Computed values

r²SCAN gives orthorhombic Ni5PdSi3 in Amm2 a density of states within about 0.2 eV of the Fermi energy of 0.279 states/eV per atom.
r²SCAN predicts that orthorhombic Fe2NiPd3Pt2 in Amm2 (ε_[010] = -4.5%, uniaxial) has a density of states within about 0.2 eV of the Fermi energy of 0.804 states/eV per atom, a spin polarization around the Fermi energy of -49.67 %, a largest atomic spin magnetic moment of 3.206 μ_B and a σ_uniaxial (tensile > 0) of -15.00 GPa.
BLYP gives monoclinic AgBiIn2Ni3 in Cm a density of states within about 0.2 eV of the Fermi energy of 0.594 states/eV per atom.
PBEsol gives monoclinic AgPt3Rh4 in P2/m a density of states within about 0.2 eV of the Fermi energy of 1.448 states/eV per atom.
OFR2 predicts that monoclinic Co2PtSi4Ti in Pm has a density of states within about 0.2 eV of the Fermi energy of 0.461 states/eV per atom.
HSE06 predicts that TaTi2SiC4 in P3m1 has a density of states within about 0.2 eV of the Fermi energy of 0.245 states/eV per atom.
PBEsol predicts that RhSn in Pnma (+1.2% biaxial strain in the (100) plane) has a density of states within about 0.2 eV of the Fermi energy of 0.446 states/eV per atom, a strain energy of 2.112 meV atom⁻¹ and a half-trace of the in-plane stress tensor (compression negative) of 1.619 GPa.
PBEsol gives orthorhombic FeLaO3 in Imma a density of states within about 0.2 eV of the Fermi energy of 0.540 states/eV per atom, a spin polarization around the Fermi energy of -64.48 % and a largest atomic spin magnetic moment of 2.453 μ_B. In experiments on FeLaO3 (Pnma), the ordered moment is 4.6 μB (for Fe).
PBEsol gives hexagonal Ge2V in P6222 (under biaxial strain of +3.6% in the (11-20) plane) a density of states within about 0.2 eV of the Fermi energy of 0.699 states/eV per atom, a strain energy of 37.64 meV atom⁻¹ and a half-trace of the in-plane stress tensor (compression negative) of 10.84 GPa.
LDA predicts that D022 VPt3 in I4/mmm (+1.5% biaxial strain in the (100) plane) has a density of states within about 0.2 eV of the Fermi energy of 0.944 states/eV per atom, an average band velocity magnitude at E_F of 3.095 10⁵ m/s, a spin polarization around the Fermi energy of 26.93 % and a largest atomic spin magnetic moment of 0.568 μ_B. In experiments on unstrained VPt3 (phase not stated), the ordered moment is 1 μB (for V, 1.7 K, atomically ordered).
PBEsol gives trigonal NbS6VZr in P3m1 a density of states within about 0.2 eV of the Fermi energy of 0.430 states/eV per atom, a spin polarization around the Fermi energy of 34.51 % and a largest atomic spin magnetic moment of 1.335 μ_B.
PBEsol gives RuZn7 in Fm-3m (+2% uniaxial strain along [001], other dimensions held) a density of states within about 0.2 eV of the Fermi energy of 0.489 states/eV per atom and a σ_uniaxial (tensile > 0) of 3.486 GPa.